First-principles data

Q: What does MACE-MPA-0 (machine-learned potential) give for CdSnO3 (R32) (-1.5% biaxial strain in the (0001) plane)?
A: The strain energy is 5.127 meV atom⁻¹ and the half-trace of the in-plane stress tensor (compression negative) is -4.120 GPa.

Task: estimate the GFN1-xTB (tight binding) result for 3C-SiC (under biaxial strain of +2% in the (111) plane).
Answer: strain energy 13.36 meV atom⁻¹ and half-trace of the in-plane stress tensor (compression negative) 9.195 GPa